DFT results

Crystal  System  Functional  Remark  min. Ge-H bond distance [Å]  Longest Ge-H bond distance [Å]  Vertical offset Δz from the highest non-H atom of the pre-adsorption surface [Å]
surface-fluorinated monoclinic HfO2(001) bearing 7.6 bridging fluorine atoms per square nanometer  Ge atom (bonded to 4 H) of intact adsorbed GeH4, coverage 0.95 per nm²  r2SCAN+rVV10  one of several forms of this termination; the surface is metastable, as it has a lower form  1.51  1.54  2.1